C$_5$Nb$_2$TaV$_2$ [C2/m] / TASK / D(E) averaged from about 0.4 eV below to about 0.4 eV above E$_F$ 0.370 states/eV per atom
CGe$_2$Si$_5$ [Cm], Sn substituting for Si (site 4 of 5), 1/30 substitution / HSE03 / D(E) averaged from about 0.4 eV below to about 0.4 eV above E$_F$ 0.035 states/eV per atom
SiY$_2$Zn$_5$ [P2$_1$/m], neutral O interstitial, 32 atoms per supercell / GGA-PBEsol / D(E) averaged from about 0.4 eV below to about 0.4 eV above E$_F$ 0.350 states/eV per atom
Ga$_4$Mg$_2$Zn$_3$ [Fmmm], In substituting for Ga, 1/16 substitution / BEEF-vdW / D(E) averaged from about 0.4 eV below to about 0.4 eV above E$_F$ 0.342 states/eV per atom
MgTi2Pd9 [P4/mmm], neutral Pd vacancy (site 1 of 4), 48-atom cell / HSE / D(E) averaged from about 0.4 eV below to about 0.4 eV above E$_F$ 0.318 states/eV per atom
Ag$_2$CuSn [Pm], Au substituting for Cu (next to 6 Ag, 2 Cu and 4 Sn), Au doping level: 12.5% / DFT-LDA (remark: doubtful) / D(E) averaged from about 0.4 eV below to about 0.4 eV above E$_F$ 0.288 states/eV per atom
PdPt$_2$Se$_5$Te [Cm] / HSE06+D3(BJ) / D(E) averaged from about 0.4 eV below to about 0.4 eV above E$_F$ 0.208 states/eV per atom / excess enthalpy over a mechanical mixture of P$\bar{3}$1m Pt$_2$PdTe$_6$ and P$\bar{3}$1m Pt$_2$PdSe$_6$ 9.185 meV per atom
CHf$_3$N$_4$Zr$_2$ [C2/m], Pb substituting for Zr, 1/6 substitution / SCAN+rVV10 / D(E) averaged from about 0.4 eV below to about 0.4 eV above E$_F$ 0.257 states/eV per atom
GaRh$_5$S$_8$ [F222], neutral Ga antisite on the Rh site (6-fold site), 28 atoms per supercell / SCAN+rVV10 / D(E) averaged from about 0.4 eV below to about 0.4 eV above E$_F$ 0.398 states/eV per atom
GaLaPd [P31m], In substituting for Ga, 1/9 substitution / r²SCAN / D(E) averaged from about 0.4 eV below to about 0.4 eV above E$_F$ 0.596 states/eV per atom
chromium gallium carbide MAX phase, Ag substituting for Ga, 1/8 substitution / DFT-LDA / D(E) averaged from about 0.4 eV below to about 0.4 eV above E$_F$ 0.873 states/eV per atom
Ti2NbC2N [I4mm], neutral Ti vacancy (next to 2 C and 4 N), 30-atom cell / GGA-PBEsol / D(E) averaged from about 0.4 eV below to about 0.4 eV above E$_F$ 0.275 states/eV per atom